Simulation summary

HSE06 predicts that V_O + N near the interface of m-HfO₂(001) on amorphous SiO₂ (5.9 Å into the monoclinic HfO2 from interface 1) (remark: one site in one model) has a net spin moment (charge state +1) of 0.00 μB, a length of the N atom's shortest bond, to O (charge state +1) of 1.487 Å and an intrinsic atomic orbital (IAO) charge of the N atom (charge state +1) of -0.56 e. r2SCAN ΔSCF gives an O atom (neighbours Zn at 1.87 Å (which has 3 O), Zn at 2.02 Å (4 O), Zn at 2.08 Å (4 O), In at 2.26 Å (5 O); 1.49 Å from the defect) at an O vacancy (charge +2; the missing O was bonded to 1 In and 3 Zn; nearest metals Zn at 2.1 Å, Zn at 2.1 Å, In at 2.5 Å, Zn at 2.8 Å and In at 3.3 Å) in amorphous In-Zn oxide (In:Zn = 1:3) (remark: not checked against measurements; a learned potential made the glass; without the cell's charged background, about 0.2 eV higher per unit of positive charge) a core-level O 1s binding-energy shift (relative to its element's mean in the defect-free film) of 1.05 eV.